First-principles data

PBEsol predicts that CuAu-I-type platinum manganese (ε_biax = +3% in the (001) plane, all other strains zero) has a net spin moment of 0.00 μB per atom.